Simulation summary

crystal & system & method & remark & V contribution to the conduction band minimum [%] & conduction band edge spin splitting (minority minus majority) [eV] \\
\hline
2H-WSe$_2$ (P63/mmc) with 12.5% of the W atoms replaced by V (2.0×10²¹ cm⁻³) & layered crystal in bulk form, neutral dopant superlattice, r2SCAN+rVV10 cell parameters of the undoped host, SOC excluded & LAK on r²SCAN+rVV10 geometries & not checked against measurements & 18 & 0.082 \\
β-Ga$_2$O$_3$:V (C2/m, [V] = 6.3×10²⁰ cm⁻³, on 1.67% of Ga sites) & periodically repeated neutral dopants, site with 6 O neighbors, r2SCAN lattice constants of the pristine host, no SOC & TASK on r²SCAN geometries & not checked against measurements & 0.3 & 0.008 \\